First-principles data

[r²SCAN+rVV10] fluorinated m-HfO₂(-111) with 18.3 F/nm², reaction Hf(CH3COO)3* + F* → Hf vacancy + HfF(CH3COO)3(g) at a top Hf atom (originally bonded to already come out onto the surface, 6.3 Å from its site, and has 6 F), restructured surface, 1.31 nm² supercell (remark: not checked against measurements; includes a rearrangement of the surface; the surface has many rebuilt forms, and lower ones may exist; the surface is metastable, as it has a lower form): ΔE_des of the etch product = 4.36 eV
[PBEsol ΔSCF on r²SCAN+rVV10 geometries] O-precovered Ru(0001) (0.25 ML, hcp sites, 2×2), surface Ru atom (bonded to O and 9 Ru, and to Cl of the adsorbate; 1.1 Å below the adsorbate-free surface's top heavy atom; one of 2 alike) beside reacted MoOCl4 (split into Cl3MoO (on O and Ru) and Cl (on Ru)), coverage 0.99 × 10¹⁴ cm⁻² (remark: its lab check passed, but had no case like this; other products may be lower): ruthenium 3d5/2 electron binding energy below the Fermi level after calibration against a single experimental peak = 280.15 eV, XPS chemical shift of Ru 3d5/2 from the substrate component = 0.16 eV
[ωB97M(2)//PBE0-D3(BJ)] gas-phase reaction SiMe4 + H2S → SiMe3(SH) + CH4 (remark: not checked against measurements; the barrier from the reactants' complex may be much higher): one-step enthalpic barrier at 298 K, measured from the isolated reactants = 223.5 kJ mol⁻¹
[PBE0-D3(BJ)//ωB97X-D3(BJ)] dissociative attachment of a free electron to SiHClI₂ (gas phase, products SiHI₂⁻ and Cl) (remark: not checked against measurements): reaction threshold energy from thermochemistry at 0 K = 1.69 eV
[PBEsol] Ruddlesden-Popper Sr3Zr2O7, stress-free, space group Cmc21, the ideal Ruddlesden-Popper cell's axes a ≤ b (remark: the same calculation in r2SCAN+rVV10 missed its lab check): soft-mode frequency ωs in the a direction = 134 cm⁻¹, ω_soft (E ∥ b) = 134 cm⁻¹, frequency of the soft mode polarized along c = 152 cm⁻¹, proportion of the ionic dielectric response along a arising from the soft phonon = 0.19, proportion of the ionic dielectric response along b arising from the soft phonon = 0.19, relative contribution of the soft mode to the lattice dielectric constant along c = 0.16
[RPBE//rev-vdW-DF2] MoSi₂(110) surface step SiClF₂(a) → SiClF(a) + F(a) (tetragonal phase, Mo/Si-terminated) (remark: not checked against measurements): ΔE_rxn (species adsorbed separately) = 0.62 eV
[r²SCAN+rVV10] 5-atom Sb nucleus on a substrate-free MoS₂ monolayer with one S vacancy for every 16 top S sites, most stable horizontal arrangement (remark: the flat form isn't level): shortest intracluster Sb–Sb distance = 2.68 Å, d_min to surface S = 2.96 Å, total Bader charge of the cluster = 0.26 e, total Hirshfeld spin moment of the cluster = 0.7 μ_B, adhesion energy of the cluster to the support, without cluster relaxation energy (positive = attractive) = 1.07 eV
[HISS] fluorine incorporated in place of oxygen in an amorphous oxide of In, Ga and Zn in the atomic ratio 1:3:2, O site, d(O–Ga) = 1.86, 1.87, 2.19 Å and d(O–In) = 2.30 Å in the defect-free cell (remark: a learned potential made the glass; not checked against measurements; one site in one model): O vacancy filling energy relative to ½F₂ (q = 0 empty, q = +1 filled, EF at the CBM, negative if exothermic) = -3.76 eV, O vacancy filling energy relative to ½F₂ (q = +2 empty, q = +1 filled, EF at the CBM, negative if exothermic) = -5.14 eV
[r²SCAN+rVV10 on rev-vdW-DF2 geometries] single W atom on S-deficient freestanding monolayer 1H-TaS₂, one S atom removed from the top surface (remark: this method missed its lab check; noisy, as this method makes the sheet falsely magnetic): E_bind at the most favourable binding site, free-atom reference, positive when bound = 5.41 eV, saddle-point energy for permeation relative to the free atom = -3.41 eV, energy at the most stable site relative to an adatom on the pristine sheet = -0.10 eV, energy at the top of the pass-through path measured from the adatom state on the pristine monolayer = 1.90 eV
[ωB97M-V//ωB97X-D3(BJ)] gas-phase dissociative ionization e⁻ + ZnH(NEt2) → ZnH + NEt2⁺ (rearranged) + 2 e⁻ (remark: not checked against measurements): reaction threshold energy from thermochemistry at 0 K = 8.13 eV
[r²SCAN+rVV10] polar orthorhombic (Pca21) ZrO₂ with Gd on 6.25% of the cation sites and compensating vacancies on 1.56% of the O sites, (001) growth plane, +1% biaxial strain, disorder represented by a single quasi-random Zr₃₀Gd₂O₆₃ supercell: mean qB(Gd) = 2.22 e, mean qB(Zr) = 2.69 e, mean qB(O) = -1.35 e
[ωB97M-V//ωB97X-D3(BJ)] LaCl₂ + H⁺ + 2e⁻ channel in the electron ionization of gas-phase LaHCl₂ (remark: not checked against measurements): reaction threshold energy from thermochemistry at 0 K = 16.45 eV
[ωB97M-V//ωB97X-D3(BJ)] gas-phase dissociative electron attachment e⁻ + Mo(O)Me → MoMe⁻ + O (remark: not checked against measurements): reaction threshold energy from thermochemistry at 0 K = 5.40 eV
[detailed balance with unit sticking on optB88-vdW//rev-vdW-DF2] adsorbed SiHCl₃ on Rh(211) (remark: the same calculation in rev-vdW-DF2 missed its lab check on binding energies; some starts fell apart, so it may be short-lived): log10 of the desorption rate constant in s⁻¹ at 200 °C = 6.3, log10 of the desorption rate constant in s⁻¹ at 300 °C = 8.0, log10 of the desorption rate constant in s⁻¹ at 400 °C = 9.1
[B2GP-PLYP-D3(BJ)//ωB97X-D3(BJ)] electron-attachment-induced cleavage of vapor-phase IrF₂ into neutral IrF and the atomic fluorine anion (remark: not checked against measurements): reaction threshold energy from thermochemistry at 0 K = 1.47 eV
[r2SCAN] asymmetric 33.6° grain boundary (-2 -13 5)/(-3 -3 2) (Σ33) in fcc Cu: Vxs/A = 0.29 Å, minimum Cu-Cu distance = 2.25 Å
[HSE06 on r²SCAN geometries] amorphous In-Ga oxide (In:Ga = 1:2), Ga atom (bonded to 4 O; 3.85 Å from the defect) at interstitial H (charge -1; as H on metal; nearest metals In at 1.8 Å, Ga at 1.9 Å, Ga at 3.2 Å, In at 3.3 Å and Ga at 3.7 Å) (remark: such values missed their lab check; a learned potential made the glass; usually not the lowest form at this charge): nuclear quadrupole coupling constant C_Q of ⁷¹Ga = -15.8 MHz
[RPBE on rescaled r²SCAN geometries] NiSi (Pnma), free-standing 1.17 nm thick (010) film, 7 atomic layers, 300 K, current along [100] (remark: not checked against measurements): G_ball/W = 8.93 G₀/nm, conductance per unit cross-section in the ballistic limit = 0.583 ×10¹⁵ S/m², Sharvin conductance per unit area relative to the bulk value = 0.915, σ/σ_bulk in the constant relaxation time approximation with τ = τ_bulk = 0.632
[r²SCAN+rVV10] polar orthorhombic (Pca21) ZrO2 with Sn on 3.12% of the cation sites, stress-free, one quasi-random Zr31SnO64 cell, single domain, axis 1 the long one and 3 along the polarization as counted from fluorite (remark: not checked against measurements): elastic modulus C11 = 359 GPa, elastic modulus C22 = 384 GPa, elastic modulus C33 = 371 GPa, elastic modulus C23 = 123 GPa, elastic modulus C13 = 101 GPa, elastic modulus C12 = 139 GPa
[RPBE on r²SCAN+rVV10 geometries] 1T-ZrS₂ monolayer, free-standing, with one top-side S point vacancy and one Cr atom (remark: the same calculation in r2SCAN+rVV10 missed its lab check): E_bind at the most favourable binding site, free-atom reference, positive when bound = 2.49 eV, saddle-point energy for permeation relative to the free atom = 0.02 eV, energy at the most stable site relative to an adatom on the pristine sheet = -0.02 eV, energy at the top of the pass-through path measured from the adatom state on the pristine monolayer = 2.50 eV
[rev-vdW-DF2] *AlH₂Cl → *AlHCl + *H on Al₃Ti(110) (Al-terminated): r(Al···H) of the scissile bond in the transition structure = 2.69 Å, magnitude of the TS imaginary frequency with the slab atoms held fixed = 485 cm⁻¹, net atomic Bader charges summed over the adsorbate in the transition state = -1.39 e, zero-point energy correction to the forward activation energy = -0.08 eV
[r2SCAN] amorphous In-Ga-Zn-O (In:Ga:Zn = 3:1:1), O atom (neighbours Ga at 1.94 Å (which has 5 O), Zn at 1.99 Å (4 O), Zn at 2.11 Å (5 O), In at 2.13 Å (4 O); 3.24 Å from the defect) at an O vacancy (charge +1; the missing O was bonded to 3 In; nearest metals In at 1.9 Å, In at 2.1 Å, In at 2.7 Å, Zn at 3.2 Å and In at 3.6 Å) (remark: not checked against measurements; a learned potential made the glass; this form is never the stable one in HSE06): isotropic ¹⁷O hyperfine constant a_iso = -25.8 MHz, principal ¹⁷O HFCC (smallest in magnitude) = -11.5 MHz, intermediate-magnitude ¹⁷O A-tensor principal component = -11.6 MHz, principal value of A(¹⁷O) with the largest magnitude = -54.4 MHz
[PBE0-D3(BJ)/SMD//B3LYP-D4 with no outer waters] aqueous conversion of [Ge(C4H4O6)(OH)2(H2O)] (trigonal bipyramidal, singlet, ligand bound by 1 alcohol O and 1 carboxyl O, protonated at alcohol O and carboxyl O) to [Ge(C4H4O6)(OH)2] (tetrahedral, singlet, ligand bound by 1 alcohol O and 1 carboxyl O, protonated at alcohol O and carboxyl O), balanced by liquid water; ligand, in any protonation state: L-tartrate (remark: not checked against measurements): standard Gibbs energy change at 25 °C = 12.1 kJ mol⁻¹
[scalar-relativistic r²SCAN] isolated neutral Na–Mo atom pair, screened-to-unscreened ratio of the internuclear potential, for the lowest state found (remark: not checked against measurements): V(r)/[Z₁Z₂e²/(4πε₀r)] at a separation of 1.1 Å = 0.00954, V(r)/[Z₁Z₂e²/(4πε₀r)] at a separation of 1.2 Å = 0.00701, V(r)/[Z₁Z₂e²/(4πε₀r)] at a separation of 1.3 Å = 0.00517, V(r)/[Z₁Z₂e²/(4πε₀r)] at a separation of 1.4 Å = 0.00384, V(r)/[Z₁Z₂e²/(4πε₀r)] at a separation of 1.5 Å = 0.00288, V(r)/[Z₁Z₂e²/(4πε₀r)] at a separation of 1.6 Å = 0.00213